Simulation summary

GGA-PBEsol run on Ir7Ni (Fm-3m) finished: unit-cell parameter a = 7.602 Å
r²SCAN run on ordered Mg0.5Zn0.5O (Pmma), Ga replacing Zn (GaZn) (site 1 of 2), sublattice concentration 1/8 finished: unit-cell parameter a = 8.505 Å, b lattice parameter = 3.020 Å, c lattice constant = 6.020 Å, mean dopant–neighbour distance over the 6 closest atoms = 2.089 Å, lattice volume change on a per-atom basis = 1.656 %
HSE run on Ga3RhSr (I4mm), (100) surface, slab thickness = 10.8 Å finished: work function Φ = 3.6 eV
GGA-PBEsol run on B2LaRu2 (Fddd) finished: average volume per atom = 15 Å3/atom
vdW-DF run on MoNTa (P4/nmm), Se replacing N (SeN), with 12.5% selenium finished: DOS near EF (about ±0.4 eV) = 0.292 states/eV per atom
HSE run on In3La2Te6Y (C2/m), (010) surface, slab thickness = 6.7 Å finished: computed bandgap energy = 0.6 eV
GGA-PBEsol run on Be6NiZn (R-3m), (11-20) surface, 3.7 Å film finished: surface energy γ = 1.8 J/m^2
BLYP run on Ag3InLa2Zn4 (P-4m2), neutral La-on-Zn antisite (LaZn) (site 1 of 3), relative to the pure elements, supercell of 30 atoms (remark: doubtful: it includes the strain energy of another functional's geometry) finished: defect formation enthalpy ΔHf = 1.7 eV
DFT-LDA run on Ir8Mg5Nb2Pb (Fmm2), two solute atoms near each other (remark: doubtful: it includes the strain energy of another functional's geometry) finished: pair interaction energy (negative = attractive) = 0.728 eV
r²SCAN run on Sn3Te4 (R-3m), As replacing Sn (AsSn) (site 2 of 2), sublattice concentration 1/12 (remark: doubtful: it includes the strain energy of another functional's geometry) finished: substitution energy E_sub = 0.7 eV
DFT-LDA run on Co2AgAl3 (P4/mmm), (110) surface, 4.0 Å film (remark: doubtful: it includes the strain energy of another functional's geometry) finished: surface energy γ = 2.1 J/m^2
r2SCAN+rVV10 run on Bi2Se2Te (Immm), (010) surface, slab thickness = 8.7 Å finished: electron affinity (EA) = 4.9 eV
r²SCAN run on Al2GaTi3 (C2/m), (100) surface, slab thickness = 4.2 Å finished: computed bandgap energy = 0.0 eV
r²SCAN run on ordered Cd0.25Hg0.25Zn0.5S (I-4) finished: isotropic aggregate VS = 2.147 km/s, θD from the mean sound velocity = 254.9 K
GGA-PBEsol run on Mo2NbV6, film, in (001) orientation,, ~9 Å thick, indexed on the ordered crystal's axes, outermost V replaced by Ta finished: DOS near EF (about ±0.2 eV) = 1.319 states/eV per atom
SOGGA run on Ir4NiW5 (P4/mmm), (101) surface, slab thickness = 10.8 Å (remark: doubtful: it includes the strain energy of another functional's geometry) finished: surface energy γ = 3.8 J/m^2
GGA-PBEsol run on Ba2Ta5O9 (P4/mmm), S substituting for O (site 1 of 4), 1 in 18 (remark: doubtful: two programs disagree under PBEsol) finished: substitution energy E_sub = 5.5 eV
r²SCAN run on RbIn4I5, (100) film, about 11 Å thick ({310} on the underlying cubic axes), with Au for the outermost In finished: IP = 5.1 eV
DFT-LDA run on Ti2VSi2Ge (Cmmm), (010) surface, 12.8 Å film finished: DOS near EF (about ±0.2 eV) = 0.667 states/eV per atom
HSE run on rhombohedral molybdenum diboride, Re replacing Mo (ReMo), sublattice concentration 1/8 finished: DOS near EF (about ±0.4 eV) = 0.221 states/eV per atom
HSE run on SZr3 (Cmcm), (010) surface, slab thickness = 10.0 Å finished: DOS near EF (about ±0.2 eV) = 0.740 states/eV per atom
r²SCAN run on PdSbV6 (Pm-3), Pt replacing Pd (Pt_Pd), sublattice concentration 1/4 finished: DOS near EF (about ±0.4 eV) = 1.053 states/eV per atom, electron spin polarization in an energy window around EF = -0.04 %, maximum site-projected spin moment = 0.439 Bohr magnetons
HSE run on Ba2F6Pb (Immm), (100) surface, slab thickness = 6.4 Å finished: electron affinity (EA) = 0.7 eV
GGA-PBEsol run on CoGeIrSi3 (Cm) finished: DOS near EF (about ±0.4 eV) = 0.362 states/eV per atom